DFT results

Au2 In2 Sn3 (I4/mmm), +0.5% uniaxial strain along [010] / r²SCAN / density of states within about 0.2 eV of the Fermi level: 0.389 states/eV per atom
WC-type NbN, +4.5% shear strain between [0001] and [11-20] / r²SCAN / density of states within about 0.2 eV of the Fermi level: 0.096 states/eV per atom / energy relative to the unstrained cell: 15.58 meV/atom / shear stress: 10.15 GPa
Fe1 Ni1 Pt1 Si3 (Pmm2) / PBEsol / density of states within about 0.2 eV of the Fermi level: 0.656 states/eV per atom
CsCl-type RhIn (Pm-3m), -1.5% biaxial strain in the (001) plane / LDA / density of states within about 0.2 eV of the Fermi level: 0.418 states/eV per atom / mean Fermi velocity: 4.998 10⁵ m/s
Nb2AlC MAX phase (P63/mmc), +3.6% shear strain between [1-100] and [11-20] / optPBE-vdW / density of states within about 0.2 eV of the Fermi level: 0.413 states/eV per atom / energy relative to the unstrained cell: 6.197 meV/atom / shear stress: 3.636 GPa
Cu6 Hf1 Y2 (P6/mmm) / AM05 / density of states within about 0.2 eV of the Fermi level: 0.694 states/eV per atom
Nb5Mn (P4/mmm) / PBEsol / density of states within about 0.2 eV of the Fermi level: 0.933 states/eV per atom
B3 In1 N3 P1 (Amm2), at 2 GPa / r²SCAN / density of states within about 0.2 eV of the Fermi level: 0.310 states/eV per atom
CoAuCu3In (P3m1), on the lattice of PdAuCu3In / PBEsol / density of states within about 0.2 eV of the Fermi level: 0.858 states/eV per atom / spin polarisation near the Fermi level: -58.33 % / largest spin moment on one atom: 1.473 μB
Pt1 Rh5 (Cmmm) / LDA / density of states within about 0.2 eV of the Fermi level: 1.446 states/eV per atom
Co1 Pb2 V5 (P-4m2) / LDA (remark: doubtful: the average over energy may be far from the value at the Fermi level itself, and can even change the other way) / density of states within about 0.2 eV of the Fermi level: 0.965 states/eV per atom
Cu1 Ga2 Hf1 (Cmcm), at 2 GPa / PBEsol / density of states within about 0.2 eV of the Fermi level: 0.466 states/eV per atom
TiW2Re4 (I4mm) / r²SCAN / density of states within about 0.2 eV of the Fermi level: 0.729 states/eV per atom
Co4 Fe3 Sn2 (P-3m1) / EV93 / density of states within about 0.2 eV of the Fermi level: 0.583 states/eV per atom / spin polarisation near the Fermi level: -38.54 % / largest spin moment on one atom: 2.935 μB
cubic SrVO3 (Pm-3m) / vdW-DF2 / density of states within about 0.2 eV of the Fermi level: 0.402 states/eV per atom / spin polarisation near the Fermi level: 47.80 % / largest spin moment on one atom: 0.783 μB
Cr4 Mo2 V3 (P-3m1), at 10 GPa / r²SCAN / density of states within about 0.2 eV of the Fermi level: 0.517 states/eV per atom